We ran DFT (r2SCAN) on Ag2GeO3 (Pbcm, No. 57) and found that its magnetic moment per atom is 0.0 μB per atom.

We ran DFT (r2SCAN) on Pd2PtSi (Pnma) and found that its bulk modulus is 188 GPa.

When Fe2LaO5 (Pbam, No. 55) is calculated with r2SCAN+U, the ρ is 5.60 g/cm³ and the density of states at the Fermi energy is 0.183 per eV per atom.

We ran DFT (r2SCAN) on a (001)-oriented surface of LaNO3SiSr (Pnma, No. 62) and found that its molecular H2 adsorption energy (DFT, r2SCAN) is -0.08 eV.

We ran r2SCAN+U on Mg4NiO48P16V3 (P-1, No. 2) and found that its volume is 12 Å³/atom.

We ran DFT (r2SCAN) on AgBa2Cu3 (Imm2, No. 44) and found that its calculated bandgap is 0.0 eV.

We ran DFT (r2SCAN) on a (111)-oriented surface of Bi3IrO6 (Ia-3, No. 206) and found that its surface energy σ is 0.3 J/m^2.

We ran HSE06, as a correction to r2SCAN+rVV10 on a (11-1)-oriented surface of Al2MgSe3Te (Cm, No. 8) (against: water) (remark: about 0.9 eV less on a face of like energy) and found that its IP (HSE06) is 6.31 eV and its HSE06 electron affinity is 3.93 eV.